{"compound": "Sr2Ga2Te5", "space_group": "Cc, No. 9", "method": "r2SCAN", "ρ [g/cm3]": 5.01, "signed distance to the hull of all other phases (positive above) [meV atom⁻¹]": 37, "E_coh [eV/atom]": 3.40}
{"compound": "Sr2C2S", "space_group": "R-3m", "method": "r2SCAN+rVV10", "ΔHf [eV/atom]": -1.05}
{"compound": "ZnGa2O2", "space_group": "P63/mmc", "method": "r2SCAN", "atomic volume [A^3/atom]": 13.9}
{"compound": "chromium tetraboride", "space_group": "Pnnm, No. 58", "system": "(101) surface, no spin", "method": "r2SCAN", "electron work function [eV]": 5.27}